Simulation summary

DFT-r2SCAN run on Ti3Ga/β-Ga2O3 (100) stack finished: interface energy = -2.68 J/m²